DFT results

compound & case & method & remark & result \\
\hline
m-HfO2(-111) fluorinated to 18.3 F per nm² & etch step HBr(g) → Br (on 1 Hf) + H (on 1 O), with the surface's Hf-F and Hf-F formed, and O-Hf and Hf-F parted (HBr splitting its H-Br bond, starting over Hf and O), 1.31 nm² cell & rev-vdW-DF2//r2SCAN+rVV10 & not checked against measurements; a higher saddle may lie on the way; the saddle covers only a later part of the step; the saddle covers only part of the step; the surface is metastable, as it has a lower form & reverse barrier -0.01 eV \\
O vacancy near the interface of SiO2 on Si0.75Ge0.25(001) at the in-plane lattice constant of Si & 5.7 Å into the amorphous SiO2 from interface 1, total charge 0, reaction: Si-Si + a free H atom → Si• + H-Si, or a bridge of H & RPBE & one path at one site in one model; not checked against measurements & reverse barrier 1.13 eV \\
V_N near the interfaces of SiO2 on polar-terminated Al0.25Ga0.75N & 3.9 Å into the Al0.25Ga0.75N from interface 1, the metal face, (0001), of Al0.25Ga0.75N against SiO2, total charge +2, reaction: H in the N vacancy → the vacancy + H on a nearby anion & HISS & one path at one site in one model; the products have a lower arrangement; not checked against measurements & reverse barrier 1.14 eV; reaction energy (final less initial state) 1.24 eV \\
clean InN(10-10) & reaction Mg(C5H5)2(g) → MgC5H5* + C5H5* (dissociative adsorption; MgC5H5 goes to the N atom and C5H5 to the In atom) at two bonded surface atoms (bare In and bare N), 1.61 nm² cell & RPBE//r2SCAN+rVV10 & r2SCAN+rVV10 missed its lab check on barriers; a higher saddle may lie on the way; the saddle covers only a later part of the step; the saddle covers only part of the step; the saddle may be that of another motion & reverse barrier (from an intermediate) 0.09 eV \\
InAs(111)B-2×2 free of foreign adsorbates & reaction Ga(C2H5)3(g) → Ga(C2H5)2* + C2H5* (dissociative adsorption) at two atoms of one trimer (bare As and bare As), 1.92 nm² cell & rev-vdW-DF2//r2SCAN+rVV10 & r2SCAN+rVV10 missed its lab check on barriers; other bonds change too & reverse barrier 0.66 eV \\
bare Ge(001)-2×1 surface & reaction Si2H6(g) → Si2H5* + H* (dissociative adsorption; Si2H5 goes to the P atom and H to the Ge atom) at the two atoms of one dimer (bare Ge and bare P), 2.56 nm² cell & HSE06-D3(BJ)//r2SCAN+rVV10 & r2SCAN+rVV10 missed its lab check on barriers & reverse barrier 1.49 eV \\
(01-12) surface of InF3 & ligand transfer F* + BCl3 → Cl* + BFCl2, which hands Cl to a top In atom (originally bonded to 6 F), 1.17 nm² cell & ωB97M-V//r2SCAN+rVV10 & r2SCAN+rVV10 missed its lab check on barriers; a lower path may exist; the saddle may be that of another motion & reverse barrier (from the adsorbed products) 0.88 eV \\
anatase TiO2(001) without adsorbates & etch step CF4(g) → CF3 (on 1 O and 1 Ti) + F (on 1 Ti), with the surface's Ti-O parted (CF4 breaking its C-F bond), 1.28 nm² cell & RPBE//r2SCAN+rVV10 & not checked against measurements; a higher saddle may lie on the way; the saddle covers only a later part of the step; the saddle covers only part of the step; the surface is metastable, as it has a lower form & reverse barrier 3.68 eV \\
(001)-oriented tetragonal SrTiO3 with a clean SrO-terminated surface & etch step SF4(g) → F (on 2 Sr) + F (on 3 Sr and 1 Ti) + SF2 (on 2 O and 2 Sr), with the surface's Ti-O, Sr-O and Sr-O parted (SF4 breaking its S-F bond), 1.21 nm² cell & RPBE//r2SCAN+rVV10 & not checked against measurements; the path starts from an adduct; the saddle covers only a later part of the step; the saddle covers only part of the step & reverse barrier 2.01 eV \\
GaN(0001), with OH on three in four of the top Ga atoms and H2O on the rest & reaction O-H* + Ti(NMe2)4 → O-Ti(NMe2)3* + HNMe2 (first ligand exchange), 1.05 nm² cell & HSE06-D3(BJ)//r2SCAN+rVV10 & r2SCAN+rVV10 missed its lab check on barriers; a higher saddle may lie on the way; other bonds change too; the polar slab has an unscreened field; the saddle covers only a later part of the step; the saddle covers only part of the step; the saddle may be that of another motion & reverse barrier (from the adsorbed products) 0.42 eV \\
a regular Si-O bond near the interface of SiO2 on relaxed Si0.25Ge0.75(001) & 0.4 Å into the Si0.25Ge0.75 from interface 1, total charge 0, reaction: Si-O + H2 → Si-H + H-O & r2SCAN+rVV10 & one path at one site in one model; the products have a lower arrangement; not checked against measurements & reverse barrier 0.85 eV; reaction energy (final less initial state) 1.36 eV \\
Si dangling bond (backed by one Ge, one O and one Si) near the interface of HfO2/SiO2 on Si0.5Ge0.5(001) strained to Si & 0.7 Å into the Si0.5Ge0.5 from interface 1, the upper (001) face of Si0.5Ge0.5 against SiO2, total charge 0, reaction: Si-H → H in one of that atom's back bonds & r2SCAN & one path at one site in one model; the end is hardly a minimum; the same calculation in HSE06 missed its lab check & reverse barrier 0.01 eV; reaction energy (final less initial state) 2.10 eV \\